Computed values

Q: What does DFT (r2SCAN) give for La2Ag4InSn3 (P-4m2)?
A: The permittivity at 633 nm (ε1) is -1.1 and the permittivity at 633 nm (ε2) is 18.

Task: estimate the DFT (r2SCAN) result for Ba2GaSi3 (Fmmm, No. 69).
Answer: permittivity at 633 nm (ε1) 4.0 and permittivity at 633 nm (ε2) 5.8

Q: What does r2SCAN+rVV10 give for BaCaNiZn (R3m, No. 160)?
A: The permittivity at 633 nm (ε1) is -8.7 and the permittivity at 633 nm (ε2) is 12.

Task: estimate the DFT (r2SCAN) result for Nb12PtZn3 (Pmmm, No. 47).
Answer: permittivity at 633 nm (ε1) -6.7 and permittivity at 633 nm (ε2) 29

Task: estimate the DFT (r2SCAN) result for LiPd2Pb (Fm-3m, No. 225).
Answer: permittivity at 633 nm (ε1) -6.0 and permittivity at 633 nm (ε2) 5.2

Q: What does DFT (r2SCAN) give for Ta6MoMn5 (Cmmm)?
A: The permittivity at 633 nm (ε1) is 19 and the permittivity at 633 nm (ε2) is 35.

Q: What does DFT (r2SCAN) give for Ca8CuIn2 (C2/m)?
A: The permittivity at 633 nm (ε1) is -6.5 and the permittivity at 633 nm (ε2) is 11.

Task: estimate the DFT (r2SCAN) result for YRh12B6 (R-3m, No. 166).
Answer: permittivity at 633 nm (ε1) -3.2 and permittivity at 633 nm (ε2) 28

Task: estimate the DFT (r2SCAN) result for YPd2In (P63/mmc, No. 194).
Answer: permittivity at 633 nm (ε1) -4.8 and permittivity at 633 nm (ε2) 6.3

Q: What does DFT (r2SCAN) give for TaVRu (I4mm)?
A: The permittivity at 633 nm (ε1) is 11 and the permittivity at 633 nm (ε2) is 31.

Task: estimate the DFT (r2SCAN) result for La3MgCu2 (P4/mmm, No. 123).
Answer: permittivity at 633 nm (ε1) -6.3 and permittivity at 633 nm (ε2) 16

Task: estimate the DFT (r2SCAN) result for La4ScMg3 (P4/mmm, No. 123).
Answer: permittivity at 633 nm (ε1) -5.7 and permittivity at 633 nm (ε2) 20